| Compound | Space group | System | Theory | Result |
|---|---|---|---|---|
| InAlPSb | R3m | - | PBE+D3 | near-Fermi-level density of states (DOS, window half-width ≈ 0.4 eV) 0.101 states/eV per atom |
| BP | P6₃/mmc | 2D slab, 2 layers | rev-vdW-DF2 | nearest-neighbor distance averaged over all atoms 1.853 Å; thickness between the outermost atoms 3.600 Å; mean interlayer d-spacing 3.600 Å |